tetragonal Be₃Te₅ [No. 131] | r2SCAN+rVV10 | volume 26.0 Å³ per atom
trigonal Li₂In₄Se₄S [No. 164] | r2SCAN+rVV10 | volume 25.9 Å³ per atom
In3GaN4 [Cm] | HSE | volume 14.4 Å³ per atom
Ga8As7P [F-43m] | r²SCAN | volume 22.4 Å³ per atom
rhombohedral Tl₂NiMnO₆ [No. 146] | r2SCAN+U | volume 11.8 Å³ per atom
PaOs2 [Cmc21] | r²SCAN | volume 17.9 Å³ per atom
orthorhombic PtSnSe [No. 29] | r2SCAN+rVV10 | volume 20.7 Å³ per atom
orthorhombic Mn₂PdAl₂B₂ [No. 65] | r²SCAN | volume 11.0 Å³ per atom
monoclinic YBi₁₅O₂₄ [No. 6] | r²SCAN | volume 17.1 Å³ per atom
orthorhombic La₂Rh₅PtB₄ [No. 47] | r²SCAN | volume 13.8 Å³ per atom
tetragonal Ti₃TcO [No. 123] | r²SCAN | volume 13.3 Å³ per atom
LaAlN2 [C2/c] | HSE | volume 14.5 Å³ per atom